We ran DFT (r2SCAN) on the H-decorated V_N near the interface between Si₃N₄ and the polar Al₀.₂₅Ga₀.₇₅N surfaces (interface 2, Al₀.₂₅Ga₀.₇₅N (0001̄) (N face)/amorphous Si₃N₄, d = 1.4 Å into the Si₃N₄) (remark: one site in one model; one charge is only metastable; the passivant doesn't stay bonded at the defect; its depth differs with its charge; the same calculation in HSE06 missed its lab check) and found that its transition level above valence band of Al0.25Ga0.75N (+2/+1) is 4.31 eV.
When an N vacancy decorated with 2 H atoms in the interfacial region of Al₂O₃ on Al₀.₂₅Ga₀.₇₅N(0001) (Al₂O₃/Al₀.₂₅Ga₀.₇₅N interface 1, gallium-polar (0001) orientation of the Al₀.₂₅Ga₀.₇₅N, 1.5 Å into the Al₀.₂₅Ga₀.₇₅N) is calculated with DFT (r2SCAN) (remark: one site in one model; one charge is only metastable; the same calculation in HSE06 missed its lab check), the transition level above valence band of Al0.25Ga0.75N (-1/-2) is 3.87 eV and the transition level above valence band of Al0.25Ga0.75N (-2/-3) is 4.00 eV.
When an Al vacancy near the SiO₂/polar-Al₀.₂₅Ga₀.₇₅N interfaces (3.9 Å deep in Al₀.₂₅Ga₀.₇₅N from interface 2, the N-polar (0001̄) face of Al₀.₂₅Ga₀.₇₅N in contact with SiO₂, 4-fold N coordinated) is calculated with DFT (r2SCAN) (remark: one site in one model; the defect moves or rebonds away from this site; not converged with the cell's size; the same calculation in HSE06 missed its lab check), the transition level above valence band of Al0.25Ga0.75N (+3/0) is 0.32 eV.